Formula & Symmetry & System & Method & Result \\
\hline
CrAu5 & Cmmm & -2.4% uniaxial strain along [010] & PET-OMat-S (machine-learned potential) & energy relative to the unstrained cell 1.384 meV/atom; uniaxial stress, positive in tension -1.001 GPa \\
WSSe & P3m1 & +1.5% biaxial strain in the (0001) plane & PET-OMat-S+D3(BJ) (machine-learned potential) & energy relative to the unstrained cell 6.104 meV/atom; mean in-plane stress, positive in tension 3.493 GPa \\
rhombohedral graphite (C) & - & +2.4% uniaxial strain along [1-100], other dimensions held & SCAN+rVV10 & energy relative to the unstrained cell 16.49 meV/atom; uniaxial stress, positive in tension 25.01 GPa \\
ordered Y2Hf0.5Zr1.5O7 & R-3m & +3% biaxial strain in the (0001) plane & PBEsol & energy relative to the unstrained cell 20.98 meV/atom; mean in-plane stress, positive in tension 8.482 GPa \\